Compound	Symmetry	Theory	Net moment [μB/atom]	experiment
cubic Ni2MnGa	No. 225	LAK	1.39	saturation moment per atom 1.04 μB